Formula  Space group  System  Method  Remark  E_form [eV]
monoclinic Hf3TaNb3C7  Cm, #8  neutral V_C (site 5 of 7), 42-atom supercell, referenced to the pure elements  PBEsol  -  0.53
Zr4NbN5  R-3m  neutral Zr vacancy (site 2 of 2), 30-atom cell, from the pure elements  PBEsol  -  3.65
rhombohedral ordered Sc0.5Al0.5N  R3m, #160  neutral V_N (next to 3 Al and 1 Sc), 32-atom supercell, referenced to the pure elements  PBEsol  -  4.24
rhombohedral AuSn2Sb  R3m, #160  neutral V_Sn (site 1 of 2), 28-atom supercell, referenced to the pure elements  MS-B86bl  doubtful: it includes the strain energy of another functional's geometry  0.33
monoclinic ordered In0.625Al0.375Sb  Pm, #6  neutral V_In (site 3 of 5), 32-atom supercell, referenced to the pure elements  r2SCAN  doubtful  2.68
monoclinic Lu2TaNbO8  P2, #3  neutral V_O (site 4 of 4), 24-atom supercell, referenced to the pure elements  SevenNet-0 (machine-learned potential)  -  6.32
CaLa6Te8  I4/mmm  neutral H interstitial, 30-atom cell, from the pure elements  r²SCAN+SOC  doubtful: it includes the strain energy of another functional's geometry  -0.02
tetragonal CuCoAs  P4/nmm, #129  neutral Co_Cu, 24-atom supercell, referenced to the pure elements  PBEsol  -  -0.10
hexagonal Sc3ZnO  P63/m, #176  neutral C_i, 30-atom supercell, referenced to the pure elements  LDA  doubtful: it includes the strain energy of another functional's geometry  -0.32
B3 titanium carbide  -  neutral Cu_i, 54-atom supercell, Ti-rich conditions  r2SCAN  -  -0.34
orthorhombic Hf3Co  Cmcm, #63  neutral V_Co, 24-atom supercell, Co-rich conditions  SOGGA  doubtful: it includes the strain energy of another functional's geometry  1.82
ScPd14Zn  P4/mmm  neutral B interstitial, 32-atom cell, from the pure elements  HSE06  doubtful: it includes the strain energy of another functional's geometry  -1.49